Calculated properties

(Zn, Hf)-codoped w-AlN with Zn on 25% and Hf on 25% of cation sites, zero external stress, random alloy modelled by one Al24Zn12Hf12N48 SQS by r2SCAN meta-GGA → basal-plane static dielectric constant at fixed strain 10.36, static dielectric constant parallel to c at constant strain, ε∥^S 16.84
hexagonal WC (No. 187), neutral V_C, rich conditions defined by equilibrium with the elemental solids or by vacancy formation energies falling to zero, other intermetallic or compound phases disregarded by r2SCAN meta-GGA (remark: not checked against measurements) → defect formation energy (W-rich) 2.17 eV, defect formation energy (C-rich) 2.64 eV
PdBi (P21/c), r2SCAN structure, axes a < c < b by r²SCAN + Boltzmann transport with a constant mean free path (remark: not checked against measurements) → transverse Lorentz-force magnetoresistance Δρ/ρ (mean over three axes, B × MFP = 100 T nm) 3.6 %, transverse Lorentz-force magnetoresistance Δρ/ρ (mean over three axes, B × MFP = 1000 T nm) 63 %, longitudinal orbital MR (three-axis average, field × mean free path = 100 T nm) 2.0 %, longitudinal orbital MR (three-axis average, field × mean free path = 1000 T nm) 32 %
gaseous Ti(SiCl3)F3 by ωB97X-D3(BJ) → μ 0.76 D
(2×1) Si(100) with H on every dimer atom, one each, after 6.8 nm⁻² of the H is displaced by I, reaction H(surface) + HI(g) → I(surface) + H2(g), in-plane supercell area: 1.18 nm2 by HSE06//r²SCAN+rVV10 (remark: r2SCAN+rVV10 missed its lab check on metals) → ΔEr averaged over coverage from 0 to this value -0.50 eV, average reaction energy from 5.1 per nm² to this coverage -0.13 eV
bare Ru(0001) versus amorphous SiO2 with 4.1 OH per nm², initial uptake of tricarbonyl(2,3-dimethylbutadiene)ruthenium after the inhibitor acetic acid (100 Pa; a layer with a one-molecule gap in each cell wherever it stays), precursor at 10 Pa by transition-state theory on r²SCAN+rVV10 (no better than guessing on published processes) (remark: this method missed its lab check on sticking probabilities; first steps on ideal surfaces, not a film's selectivity; one patch of a glass that a learned potential made; the limits are for a further step that takes 1 s or no time; the slab has a lower form; this approach missed its lab check on selectivity; uptake on Ru(0001) is rough; uptake on SiO2 may be too high) → lower bound on the orders of magnitude by which uptake is faster on Ru(0001) than on SiO2 at 150 °C -10.6, lower bound on the orders of magnitude by which uptake is faster on Ru(0001) than on SiO2 at 250 °C -9.0, upper bound of log_10(r_Ru(0001)/r_SiO2), r = uptake rate, at 150 °C -9.3, upper bound of log_10(r_Ru(0001)/r_SiO2), r = uptake rate, at 250 °C -5.8
bare amorphous InGaZnO4, C atom (bonded to 2 H and C, and to O of the surface) of intact adsorbed C2H4, coverage 0.86 per nm² by r²SCAN ΔSCF on r²SCAN+rVV10 geometries (remark: its lab check passed, but had no case like this; one small patch, and a learned potential made the glass; a bond of the surface opens) → C 1s XPS binding energy referred to the vacuum level of the surface before adsorption and calibrated to a single measured peak 291.60 eV
cobalt on the Al sublattice at the Σ3 (111)[1-10] symmetric tilt grain boundary in RuAl with the CsCl structure, areal solute density 3.24 atoms/nm² by r²SCAN + Landauer transport (remark: this method missed its lab check on pure metals' clean boundaries; what a magnetic solute adds depends strongly on the functional; the functionals differ on the solute's moment; may not be converged) → AR_↑ 4.39 fΩ m², spin-resolved specific resistance (spin down) 3.94 fΩ m²
combined attack of HF and H3O⁺ on a GaF2(H2O)-OGa(OH)2(H2O) cluster representing Ga2O3 with Ga–O bond rupture in aqueous medium, pathway with the new ligand coordinating to the metal first, 3 additional explicit waters, preformed etchant complex at 1 mol/L by ωB97M-V/SMD//B3LYP-D4 (remark: this method missed its lab check; includes the metal's uptake of water; the metal may hold too few waters; forms with a further bridge, which can be much lower, were left out) → Gibbs free energy of association of the separated reactants into the reactant complex at 25 °C -34.9 kJ/mol, ΔG at 25 °C from the separated reactants to the first transition state (Ga–F bond formation with hydrogen transfer) -7.6 kJ/mol, ΔG(separated reactants → intermediate) at 25 °C, with the bond still intact and a new ligand other than water on the metal -63.2 kJ/mol, G(TS2) − G(separated reactants) for the Ga–O bond-breaking step at 25 °C -22.9 kJ/mol, product-complex free energy at 25 °C, referenced to the free reactants -40.8 kJ/mol
alpha-quartz SiO2 (No. 154), (Sn_Si–V_O) defect complex, spin-1/2 center with charge -1 and roughly C1 symmetry by DD-PBE0 on HSE06 geometries → total net spin on oxygen atoms 0.31 electrons, total net spin on silicon atoms 0.33 electrons, total net spin on tin atoms 0.36 electrons
gaseous SiCl2(py), name: dichloro(pyridine)silicon by r²SCAN-D4//ωB97X-D3(BJ) (remark: not checked against measurements) → vertical ionisation energy (VIE) 7.77 eV, IE_ad 6.90 eV, vertical electron affinity 0.84 eV, adiabatic electron affinity 1.36 eV, first VDE of the corresponding monoanion 1.66 eV
wz-Al0.75Sc0.25N with Ge and compensating vacancies on 18.8% and 6.25% of the cation lattice sites, respectively, zero external stress, random alloy modelled by one Al24Sc12Ge9N48 SQS by DFT (PBEsol) (remark: not checked against measurements) → a 3.259 Å, c 4.962 Å
MnP-type NiSi (No. 62), V_Ni by r2SCAN meta-GGA (remark: not checked against measurements) → minimum principal component of the elastic dipole tensor (positive = expansive) -5.9 eV, median of the three elastic dipole tensor eigenvalues (positive when the crystal tends to expand) -4.9 eV, largest principal value of the elastic dipole tensor (positive for lattice expansion) -3.8 eV
polar o-phase (Pca21) Hf0.5Zr0.5O2 (111) film with 3 layers of metal ions and vacuum on both sides, polar axis c, Hf and Zr in alternate planes, in-plane lattice relaxed, with areas as cut, bare by LDA on r²SCAN+rVV10 geometries (remark: not checked against measurements; includes the effect of the field from its faces' net charge) → surface excess energy per unit area relative to the parent crystal, averaged over both sides 1.399 J/m2, energy above the bulk monoclinic (P21/c) polymorph 704.0 meV per cation
CHNH2_ads → CHNH_ads + H_ads on silicon-terminated tetragonal WSi2(112) by rev-vdW-DF2 (remark: this method missed its lab check; the surface itself rearranges) → forward activation barrier from the adsorbed reactant 0.92 eV
Pca21-phase HfO2 doped with 12.5% Y and 6.25% Si (cation-site basis) and containing 3.12% compensating O vacancies (O-site basis), zero external stress, random alloy modelled by one Hf26Y4Si2O62 SQS by HSE06 hybrid DFT (remark: not checked against measurements; the polar phase is strongly distorted) → theoretical band-gap energy (counting any defect levels) 5.8 eV